r2SCAN+rVV10 run on H-passivated GaP(001) with a 2×2 reconstruction, neutral Si atom on Ga's site, every dimer bearing a single H, lateral cell area of 1.18 nm² (remark: this method missed its lab check) finished: segregation energy from the tenth atomic layer to the second atomic layer (negative if favourable) = -0.31 eV, segregation energy from the tenth atomic layer to the fourth atomic layer (negative if favourable) = -0.37 eV, segregation energy from the tenth atomic layer to the sixth atomic layer (negative if favourable) = -0.05 eV, segregation energy from the tenth atomic layer to the eighth atomic layer (negative if favourable) = -0.08 eV
transition-state theory on RPBE//r2SCAN+rVV10 run on GaN(10-10) with all outermost Ga and N atoms singly capped by F and H respectively, etch step *NH + HCl(g) → Cl (on 1 Ga) + *NH-H (HCl splitting its H-Cl bond), lateral cell size: 0.99 nm² (remark: not checked against measurements) finished: base-10 logarithm of the reaction rate in s⁻¹ per unoccupied site, starting from the gaseous reactant at 1 Torr and 25 °C = -33.7, base-10 logarithm of the reaction rate in s⁻¹ per unoccupied site, starting from the gaseous reactant at 1 Torr and 250 °C = -18.2, base-10 logarithm of the reaction rate in s⁻¹ per unoccupied site, starting from the gaseous reactant at 1 Torr and 600 °C = -9.9
r2SCAN+rVV10 run on amorphous Al2O3 with 7.2 OH per nm², tricarbonyl(trimethylenemethane)ruthenium adsorbed, 1.11 nm² cell (remark: not checked against measurements; one patch of a glass that a learned potential made; the slab has a lower form) finished: energy change on adsorption of the intact molecule (negative if bound) = -0.78 eV
DFT-r2SCAN run on dinickel silicide (Ni2Si) in Pnma, orthorhombic, one F atom captured by the Si monovacancy, F coordinated by 10 Ni, vacancy formation energy included, F referenced to F2 gas and removed Si to elemental Si (remark: not checked against measurements) finished: energy of solution ΔE_sol (ZPE not included) = 1.05 eV, solution energy E_sol including zero-point energy = 1.04 eV
DD-PBE0 on HSE06 geometries run on diamond cubic Si in Fd-3m, vacancy of Si next to interstitial Li, charge +1, spin 1, about Cs symmetry finished: combined contribution of all lithium atoms to the net spin magnetisation = 0.28 electrons, combined contribution of all silicon atoms to the net spin magnetisation = 1.73 electrons
HSE06 on r2SCAN geometries run on amorphous multicomponent oxide with In, Ga and Zn cations in a mole ratio of 4:1:1, O atom (neighbours Ga at 1.95 Å (which has 4 O), Zn at 1.99 Å (4 O), In at 2.22 Å (4 O), In at 2.27 Å (6 O); 2.79 Å from the defect) at an O vacancy (charge +1; the missing O was bonded to 4 In; nearest metals In at 1.8 Å, In at 2.1 Å, In at 2.2 Å, In at 2.6 Å and In at 3.6 Å) (remark: a learned potential made the glass; this form is never the stable one in HSE06) finished: spin-up minus spin-down s-electron count in the atomic PAW sphere = 0.007 electrons, atomic p spin population (PAW sphere) = 0.066 electrons
r2SCAN on HSE06 geometries run on zinc-blende Si0.5Ge0.5, vacancy–vacancy defect pair (V_{Si}–V_{Ge}), an ordered alloy, charge -3, spin 1/2, about C1 symmetry, nucleus: Ge with 3 Si at 2.42 to 2.45 Å, 3.41 Å from the atom with the most spin (remark: sensitive to the k-mesh; the isotropic part lacks core polarization) finished: ⁷³Ge Fermi contact hyperfine interaction = -112 MHz, b(⁷³Ge) (hyperfine tensor with A∥ = a + 2b) = -5.31 MHz
r2SCAN + Landauer transport run on Si solutes at the coherent Σ3 (112) twin, tilt axis [1-10], in bcc Mo, replacing Mo, 2.74 solute atoms per nm² (remark: this method missed its lab check on pure metals' clean boundaries; may not be converged) finished: excess specific resistance relative to the clean boundary = 0.286 fΩ m², resistance–area product (RA) = 0.947 fΩ m², average probability of electron reflection = 53.2 %, Landauer–Büttiker conductance per unit area = 0.5615 ×10¹⁵ S/m²
HSE06 on r2SCAN geometries run on amorphous In-Ga-Zn oxide (In:Ga:Zn = 2:2:1), O atom (bonded to 1 In, 2 Ga and 1 Zn; 3.52 Å from the defect) at interstitial H (charge +1; as a hydroxyl; nearest metals Ga at 2.4 Å, Zn at 2.6 Å, In at 2.7 Å, Ga at 2.8 Å and In at 2.9 Å) (remark: such values missed their lab check; a learned potential made the glass) finished: NQCC C_Q for ¹⁷O = -2.54 MHz
DFT-r2SCAN run on In-Ga-O in the amorphous phase (In:Ga at. ratio 1:1), In atom (bonded to 4 O; to 5 O without the defect; 1.98 Å from the defect) at an O vacancy (charge 0; the missing O was bonded to 3 In; nearest metals In at 1.8 Å, In at 2.0 Å, In at 2.0 Å, Ga at 3.2 Å and In at 3.6 Å) (remark: not checked against measurements; a learned potential made the glass; with the core hole its sign may differ) finished: initial-state indium 1s core-electron binding energy minus its mean value in the film without defects = 0.51 eV, In 1s binding energy shift in the initial-state approximation, relative to the same atom without the defect = 0.50 eV
DFT-r2SCAN run on anatase TiO2 in I41/amd, Ga on Ti's site (remark: this charge state isn't settled) finished: Ga site-projected magnetic moment inside the PAW augmentation sphere, defect charge +2 = -0.01 μB
ωB97M-V/SMD//B3LYP-D4 run on second transition state in the aqueous cleavage of the Si-H bond of Si(OSiH3)3-H (a cluster model of silicon's native oxide) by HF with acetic acid, 3 further explicit waters, etchant at 1 mol/L, its parts already together, associative path; at this point: Si-H breaks and H transfer finished: Si-H Wiberg bond order (bond to the leaving group) = 0.32, IAO partial charge of the central Si = 1.84 e, IAO partial charge of the leaving hydrogen atom = -0.31 e
DFT-r2SCAN run on amorphous In-Zn oxide (In:Zn = 1:3), O atom (of a hydroxyl; neighbours Zn at 1.96 Å (which has 4 O), In at 2.08 Å (5 O); H at 0.976 Å; 0.98 Å from the defect) at interstitial H (charge -1; as a hydroxyl; nearest metals Zn at 2.4 Å, Zn at 2.4 Å, In at 2.5 Å, In at 2.6 Å and Zn at 3.4 Å) (remark: not checked against measurements; a learned potential made the glass; it may ionize in a larger cell; metals trap two of the electrons, and in HSE06 such forms are almost never as stable as charge +1; without the cell's charged background, about 0.2 eV higher per unit of positive charge; with the core hole its sign may differ) finished: initial-state oxygen 1s core-electron binding energy minus its mean value in the film without defects = 0.32 eV, O 1s binding energy shift in the initial-state approximation, relative to the same atom without the defect = 0.24 eV
r2SCAN + T-matrix and Boltzmann transport run on ZB indium(III) arsenide, F on the As site (F_{As}), charge state +2, off-center F, free-carrier scattering neglected, defect concentration 1×10²⁰ cm⁻³ (remark: this method missed its lab check on dopants that give free carriers; the defect's scattering is probably a little low; the host's gap nearly or wholly closes in this functional; rough, as a distortion around the defect is nearly unstable) finished: lattice thermal conductivity suppression (1 − κ_L/κ_L,0) at 300 K = 68 %, increase in thermal resistivity at 300 K = 86 m K/kW
ωB97M-V//ωB97X-D3(BJ) run on gas-phase ion-pair formation e⁻ + HfCp(OH) → Hf(OH)⁺ + Cp⁻ + e⁻ (remark: not checked against measurements; spin-contaminated) finished: thermodynamic threshold (T = 0 K) = 8.95 eV
DFT-HSE06 run on diamond (carbon), Ag interstitial migration, path: the lowest for long-range travel, charge +1 finished: migration energy = 3.83 eV
HISS run on a Si dangling bond (backed by two Si and one O) near the interface of HfO2/SiO2 on Si(001) (model 2), 0.6 Å into the Si from interface 4, the lower (001) face of Si against SiO2 (remark: one site in one model; one charge is only metastable; the same calculation in HSE06 failed its lab check) finished: (0/-1) charge transition level above the Si VBM = 1.49 eV
optB88-vdW//r2SCAN+rVV10 run on amorphous Si3N4 with surface densities of 4.3 NH2 and 4.3 NH per nm², reaction Ru(tmm)(CO)3 → Ru(tmm)(CO)2* + CO (Ru(tmm)(CO)3 = tricarbonyl(trimethylenemethane)ruthenium) at a full inhibitor layer of trichloro(propyl)silane (bound by Si(nPr)Cl3 + H* → SiC3H7Cl2* + HCl; 2.6 per nm²), less one molecule per cell,, 1.16 nm² periodic slab model (remark: not checked against measurements; an unconfirmed saddle; its edge-sharing tetrahedra may be unusually reactive; one patch of a glass that a learned potential made; the slab has a lower form) finished: transition-state energy relative to the separated reactants = 1.27 eV, activation barrier from the adsorbed state = 1.93 eV, TS energy on the inhibited surface relative to that on the uninhibited surface, each at its best site = 0.56 eV
transition-state theory on r2SCAN+rVV10 run on Ru (0001), bare, reaction HfCp2Cl2 → Hf(C5H5)2Cl* + Cl* (HfCp2Cl2 = dichlorobis(cyclopentadienyl)hafnium) at a full inhibitor layer of (dimethylamino)trimethylsilane (bound by SiMe3(NMe2) → SiC5H14N* + ½ H2; 1.9 per nm²), lateral cell area 1.57 nm², under 10 Pa of gas (remark: not checked against measurements; a product has no bond to the surface, and might desorb; an unconfirmed saddle; other bonds change too; the inhibitors move aside, over an unknown barrier; the product can fall back, so it assumes a further step that takes 1 s; with estimated vibrations) finished: common logarithm of the net per-site reaction rate in s⁻¹ at 150 °C, competition from other reactions ignored = -10.7, common logarithm of the net per-site reaction rate in s⁻¹ at 250 °C, competition from other reactions ignored = -11.4, common logarithm of the net per-site reaction rate in s⁻¹ at 350 °C, competition from other reactions ignored = -11.9
r2SCAN ΔSCF on r2SCAN+rVV10 geometries run on O/TiN(111) (1 ML in bulk-continuation N sites, 1/3 of the O present as OH), surface Ti atom (bonded to 3 O, and to Cl of the adsorbate; 0.6 Å above the adsorbate-free surface's top heavy atom) beside adsorbed atomic Cl, 1.08 nm⁻² coverage (remark: its lab check passed, but had no case like this; an idealized termination; a bond of the surface opens) finished: Ti 2p3/2 binding energy shift relative to the substrate peak = 0.98 eV, initial-state Ti 2p3/2 chemical shift referenced to the substrate signal = 1.40 eV, final-state contribution to the Ti 2p3/2 core-level shift relative to the substrate peak = -0.42 eV
RPBE//rev-vdW-DF2 run on surface reaction Rh(PF3)2(a) → Rh(PF3)(a) + PF3(a) on Si-terminated MnP-structured RhSi(011) (axes b < a < c) finished: intrinsic activation energy of the surface step, from the adsorbed reactant = 1.44 eV
DFT-r2SCAN run on interstitial F in amorphous InGaZnO4 of low density (4.75 g/cm³), at a site where it rests at charge -1 as a fluoride ion, with F bonded to Zn at 2.00 Å, Zn at 2.07 Å, Fermi level at the conduction band minimum, against ½F2 (remark: a learned potential made the glass; not checked against measurements; one site in one model) finished: E_f (q = -1) = -3.34 eV
RPBE-D3//r2SCAN+rVV10 run on SiH(NMe2)3 adsorbed on hydroxylated wurtzite ZnO(10-10), with 3.0 terminal OH, 3.0 bridging OH and 3.0 H2O per nm², molecular adsorption, coverage 0.75 nm⁻² (remark: not checked against measurements) finished: electronic adsorption energy ΔE_ads, exothermic negative = -0.79 eV
r2SCAN+rVV10 run on HfBr4 adsorbed on amorphous SiO2 with 4.1 F per nm², coverage 0.69 per nm², intact (remark: one small patch, and a learned potential made the glass; the surface is metastable, as it has a lower form) finished: total Bader charge summed over the adsorbate atoms, net of nuclear charge = 0.06 e, E_vac(after adsorption) − E_vac(before adsorption) = 0.02 eV
r2SCAN-D4/SMD//B3LYP-D4 run on the aqueous cleavage of the Si-O bond of Si(OH)3-OSi(OH)3 (a cluster model of SiO2) by acid hydrolysis with H3O⁺, 2 further explicit waters, etchant at 1 mol/L, associative path (remark: this method missed its lab check; the change with temperature is unreliable; probably too high, as the hydronium must stay beside the bond) finished: lg(k/s⁻¹) per bond from Eyring theory at 80 °C and c(etchant) = 1 mol/L = -0.8, lg(k/s⁻¹) per bond from Eyring theory at 160 °C and c(etchant) = 1 mol/L = 0.1
HSE06 on r2SCAN+rVV10 geometries run on Gd/Nb-codoped ZrO2 in the antipolar Pbca phase, 6.25 cation% Gd and 6.25 cation% Nb, zero pressure, one Zr28Gd2Nb2O64 SQS (remark: not checked against measurements) finished: relative energy (polar Pca2_1 phase = 0) = -5.8 meV per formula unit
ωB97M-V/SMD//B3LYP-D4 with 12 explicit outer waters run on aqueous [Zr(NH2O)(OH)(H2O)5]²⁺, dodecahedral, singlet, ligand bound by 1 O on N and 1 amine N; ligand, in any protonation state: hydroxylamine finished: total intrinsic atomic orbital (IAO) charge on the outer waters = 0.53 e
DFT-r2SCAN run on bare Cu(111), one impact of a neutral 50 eV Ar atom, incident along the normal, aimed at a point 0.1 Å from the highest Cu atom, on a line that passes 0.10 Å from Cu at the top and 1.36 Å from Cu 2.1 Å below the top, slab at 0 K (remark: not checked against measurements; a longer run might end differently; one trajectory, not a mean; too near zero to tell its sign) finished: post-impact energy of the relaxed slab and all species leaving it, kinetic energy excluded, with respect to the original slab and the isolated projectile = 0.05 eV
DFT-r2SCAN run on 4H-silicon carbide in P63mc, hexagonal, Au on the Si site (Au_{Si}), at the h site of Si, total magnetic moment 1 μ_B for q = -2 and 0 μ_B for q = -3 (remark: this method missed its lab check) finished: (2−/3−) charge transition level above the VBM = 2.35 eV, (2−/3−) charge transition level below the CBM = 0.26 eV
PBEsol on rescaled r2SCAN geometries run on additional O atom in a-TiN, averaged over supercells, no ZPE correction (remark: not checked against measurements; a most stable site has a host atom moved to another place, and a lower one may have been missed; a learned potential made the glass) finished: energy of solution per solute atom at the most favorable site with respect to gas-phase triplet O2 = -4.69 eV
RPBE run on Si vacancy on Mo/Si-terminated A15 Mo3Si(211), most stable termination, unreconstructed (remark: not checked against measurements; this ideal face wouldn't be stable in equilibrium) finished: effective formation energy for the stoichiometric composition of the bulk at 300 °C, relative to that bulk = 2.19 eV
ωB97M-V/SMD//B3LYP-D4 run on the aqueous cleavage of the Ti-O bond of Ti(OH)3-OTi(OH)3 (a cluster model of TiO2) by F⁻, 3 further explicit waters, etchant at 1 mol/L, a path on which the metal first binds the new group (remark: this method missed its lab check; the metal has fewer neighbors than in many solids, so may react far more easily than its film; the metal may hold too few waters; ωB97M-V's barriers on metals are below measured ones; forms with a further bridge, which can be much lower, were left out) finished: ΔG‡ at 25 °C (maximum rise in G from the reactants or any prior minimum) = 43.8 kJ mol⁻¹, lg(k/s⁻¹) per bond from Eyring theory at 25 °C and c(etchant) = 1 mol/L = 5.1